First-principles data

When a neutral v_V center in TaVMoRu [P4mm, #99] (32-atom cell) is calculated with HSE06 hybrid DFT, the electronic density of states near the Fermi level (within about 0.4 eV) is 0.428 states/eV per atom. When Cu10Hg4AlGa [Cmmm, #65] is calculated with PET-OMAD-S (machine-learned potential), the VRH shear modulus G is 27.90 GPa, the Young's modulus E in the Hill approximation is 77.68 GPa, the highest phonon frequency at q = 0 for the cell used in the calculation is 288.7 cm⁻¹, the ν_VRH is 0.392, the longitudinal wave velocity of the polycrystalline aggregate is 3.700 km/s and the polycrystalline transverse sound velocity is 1.558 km/s. When the (110) surface of RbKS [Pnma] (10.6 Å film) is calculated with DFT (PBEsol), the theoretical minimum direct band gap is 1.740 eV. When a neutral V_Hf center in HfZrRuRh [F-43m, #216] (32-atom cell, from the pure elements) is calculated with HSE06 hybrid DFT (remark: doubtful: it includes the strain energy of another functional's geometry), the ΔEf is 1.9 eV. We ran MACE-MPA-0 (machine-learned potential) on In substituting for Ge (next to 1 Ga and 2 Ge) in Ca3Ga2Ge4 [C2/m] (1 in 12) and found that its substitutional energy is 0.3 eV. We ran BEEF-vdW on a (010) thin film of Ag2Cu2TeO6 (about 9 Å thick (on the ordered crystal's own axes), with Zn for the outermost Cu) and found that its net spin moment is 0.1 μB per atom. We ran HSE06 hybrid DFT on Cs4BaSrCd2As4 [I-42m] and found that its E_f is -0.7 eV atom⁻¹. We ran r2SCAN meta-GGA on Ni6TiGe4 [P-6m2] and found that its E_f is -0.3 eV atom⁻¹. When Nb5Au [Cmmm] is calculated with DFT (PBEsol), the electronic density of states near the Fermi level (within about 0.2 eV) is 0.895 states/eV per atom. We ran BEEF-vdW on a (010) slab of CoFe2Se4 [C2/m, #12] (5.2 Å film) and found that its electronic density of states near the Fermi level (within about 0.2 eV) is 0.698 states/eV per atom, its spin polarization ratio near the Fermi energy is -28.67 % and its maximum local spin moment is 2.061 μ_B. We ran r2SCAN meta-GGA on MnFe2Pt2Ni5 [C2/m, #12] and found that its a is 7.996 Å, its b-axis lattice constant is 3.724 Å and its lattice parameter c is 8.252 Å. We ran r2SCAN+D3(BJ) on a 2D sheet of GeGaSbSe [P3m1, #156] (2 layers) and found that its cleavage energy Ecl is 0.3 J m⁻². We ran DFT-LDA on a Cu_Mn center in Na2MnTiS4 [P2/m, #10] (1 in 4) and found that its electronic density of states near the Fermi level (within about 0.4 eV) is 0.352 states/eV per atom, its spin polarization ratio near the Fermi energy is 12.49 %, its total spin magnetic moment of the cell is 4.613 μ_B and its maximum local spin moment is 4.339 μ_B. When Ba3ZrFe2O9 [P-3m1, #164] is calculated with PBEsol+DMFT, the maximum long-time d-shell magnetic moment in the paramagnetic phase is 3.868 μ_B and the highest instantaneous on-site magnetic moment of the d electrons is 4.017 μ_B. When Mn2FeAs [F-43m, #216] is calculated with PBEsol+SOC, the net spin moment is 0.7 μB per atom. We ran HSE06 hybrid DFT on LaGa2Al4 [Cmmm, #65] and found that its theoretical energy gap is 0.0 eV. We ran r2SCAN meta-GGA on a (001) slab of Ti5Mo [P-1, #2] (13.2 Å film) and found that its average distance from each atom to its closest neighbor is 2.606 Å, its extent of the slab's atomic coordinates along the surface normal is 10.85 Å and its closest atom–atom distance is 2.530 Å. When the (110) surface of Ti3FeRh2 [P4/mmm] (8.2 Å film) is calculated with rMS-RPBEl, the electronic density of states near the Fermi level (within about 0.2 eV) is 0.791 states/eV per atom. When a P_Sb center in a sheet of BiSbSeTe2 (1 in 7) is calculated with HSE12s (remark: doubtful), the conduction band minimum below the vacuum level is 4.4 eV. When Si substituting for Sn in Zn2SnGeAs4 [I-4] (1 in 5) is calculated with r2SCAN meta-GGA, the substitutional energy is 0.0 eV. When a (010) slab of Hf5Ga [Cmmm, #65] (13.1 Å film) is calculated with r2SCAN meta-GGA, the theoretical energy gap is 0.0 eV. When a neutral Cd_Te center (next to 3 Cd and 1 Zn) in ordered Cd0.5Zn0.5Te [R3m, #160] (under -3% of biaxial strain in the (0001) plane ({111} on the underlying cubic axes), 28-atom cell, from the pure elements) is calculated with DFT-LDA (remark: doubtful: it includes the strain energy of another functional's geometry), the ΔEf is 2.2 eV. We ran HSE06 hybrid DFT on CsH [P63/mmc, #194] and found that its theoretical widest band gap in the vicinity of the Fermi level is 3.095 eV and its theoretical E_LUMO − E_HOMO is 3.095 eV. Experimentally, CsH (Fm-3m) has a band gap of 4.4 eV (at zero pressure). When a Cd_In center (site 4 of 4) in In4Ga2N3As3 [P3m1, #156] (1 in 16) is calculated with r2SCAN+D4, the electronic density of states near the Fermi level (within about 0.4 eV) is 0.126 states/eV per atom. We ran MS2 on ZrVCo [Imma, #74] and found that its electronic density of states near the Fermi level (within about 0.4 eV) is 1.007 states/eV per atom. When Rh2Ni [Pmmn] is calculated with HSE06 hybrid DFT, the theoretical energy gap is 0.0 eV. When La2Cu3Ga4Al [P-4m2, #115] is calculated with HSE06 hybrid DFT, the electronic density of states near the Fermi level (within about 0.4 eV) is 0.381 states/eV per atom. When a neutral C vacancy (site 2 of 3) in Ge4Si5C3 [P3m1] (36-atom cell) is calculated with DFT (PBEsol), the electronic density of states near the Fermi level (within about 0.4 eV) is 0.293 states/eV per atom. We ran TASK on a neutral V_C center in Ca2NiC2 [P-3m1, #164] (30-atom cell) and found that its electronic density of states near the Fermi level (within about 0.4 eV) is 0.466 states/eV per atom. When ZrTiAs2Se2 [Imm2, #44] is calculated with PBEsol+DMFT, the maximum long-time d-shell magnetic moment in the paramagnetic phase is 0.000 μ_B, the highest instantaneous on-site magnetic moment of the d electrons is 1.562 μ_B and the quasiparticle mass enhancement factor m*/mb is 1.051. When the (001) surface of NiPt [I41/amd] (9.5 Å film) is calculated with DFT-LDA, the surface formation energy is 2.6 J m⁻². We ran DFT (PBEsol) on Ge substituting for Al (11-fold site) in CrPt2Al4 [C2/m] (1 in 24) and found that its electronic density of states near the Fermi level (within about 0.4 eV) is 0.253 states/eV per atom, its spin polarization ratio near the Fermi energy is 2.05 %, its total spin magnetic moment of the cell is 0.143 μ_B and its maximum local spin moment is 2.788 μ_B.